First-principles data

| Compound | Space group | System | Method | Remark | Result |
|---|---|---|---|---|---|
| tetragonal Ni6SiGa | P4/mmm, tetragonal | - | PBEsol | - | mean atomic volume 10.7 Å3/atom |
| hexagonal cobalt(II) telluride | P6_3/mmc, hexagonal | - | PBEsol | - | mean atomic volume 16.7 Å3/atom |
| calcium metagermanate perovskite | Pnma, orthorhombic | -2.25% (100) biaxial strain | GW (G₀W₀@HSE06) | - | calculated lowest direct bandgap 5.548 eV |
| PbB2SnO6 | R-3 | - | AK13 | - | average high-frequency dielectric constant 3.416; orientationally averaged refractive index in the long-wavelength limit 1.848; n_e − n_o -0.098 |
| TaAu | P4/mmm | 3 + 3 superlattice | r2SCAN | - | resistivity ρ at 300 K 26.5 μΩ-cm |
| tetragonal V6WPt | I4/mmm, tetragonal | - | r2SCAN | without LO-TO splitting | highest Γ-point phonon frequency 322 1/cm |
| rhombohedral ScAlPAs | R3m, rhombohedral | -1% (11-20) biaxial strain | PBEsol | - | mean atomic volume 23.8 Å3/atom |
| tetragonal HfSc2Au | P4/mmm, tetragonal | - | PBEsol | - | Debye characteristic temperature from elastic data 242.7 K |
| tetragonal RuCo3Al4 | P4/mmm, tetragonal | - | r2SCAN | - | formation energy -0.58 eV/atom |
| rhombohedral AuRhS2 | R-3m, rhombohedral | - | SevenNet-l3i5 (machine-learned potential) | - | mean atomic volume 19.6 Å3/atom |
| tetragonal Ta2MoPd | P4/mmm, tetragonal | - | BEEF-vdW | - | ⟨ρλ⟩ (orientational average) 8.813 10⁻¹⁶ Ω m²; ab-plane ρ × λ 9.407 10⁻¹⁶ Ω m²; ρ_0 × λ (∥ c) 7.824 10⁻¹⁶ Ω m²; Poisson's ratio ν_H in the Hill approximation 0.345; longitudinal wave velocity of the polycrystalline aggregate 4.671 km/s; transverse wave speed c_T in a polycrystalline solid 2.274 km/s |
| In2Ga2AsP2Sb | P2 | at 1 GPa | PBEsol+D3(BJ) | - | calculated band-gap energy 0.00 eV |
| monoclinic Sn2Cd2Se3Te | Pm, monoclinic | at the lattice parameters of Zn2Cd2Se3Te | r2SCAN | without LO-TO splitting | highest Γ-point phonon frequency 164 1/cm |
| InGa4N2As3 | R3m | - | PBEsol | without LO-TO splitting | highest Γ-point phonon frequency 605 1/cm |
| trigonal LaAl2SiSn | P3m1, trigonal | - | PET-OMAD-S (machine-learned potential) | - | Hill shear modulus 19.22 GPa; aggregate Young's modulus Y (VRH) 52.49 GPa; stiffness matrix element C11 89.50 GPa; stiffness matrix element C12 47.31 GPa; stiffness matrix element C13 55.63 GPa; stiffness matrix element C33 90.73 GPa |
| tetragonal TiIn | P4/mmm, tetragonal | - | r2SCAN | - | DOS near E_F (about ±0.2 eV) 0.699 states/eV per atom; mean Fermi speed 4.125 10⁵ m/s; isotropically averaged Drude plasma energy 4.272 eV; Drude plasma frequency for light polarized in the basal plane 4.604 eV; intraband plasma energy for polarisation parallel to the c axis 3.513 eV; ⟨ρλ⟩ (orientational average) 12.20 10⁻¹⁶ Ω m² |